{"formula": "initially adsorbate-free Mo(110) slab with H added at an areal density of 1.2 nm⁻²", "case": "recoil ejection of Mo from the surface, Mo kicked along the outward surface normal with 7.981 eV, bonded by 10 Mo-Mo and 1 Mo-H bonds, 1.11 Å beneath the topmost atom, 0.84 nm² supercell, T = 0 K, single trajectory", "xc": "r2SCAN molecular dynamics", "local magnetic moment in the atomic spheres of the Mo at 137.19 fs [Bohr magnetons]": 4.45, "local magnetic moment in the atomic spheres of the Mo at 174.59 fs [Bohr magnetons]": 4.52, "local magnetic moment in the atomic spheres of the Mo at 220.79 fs [Bohr magnetons]": 4.55}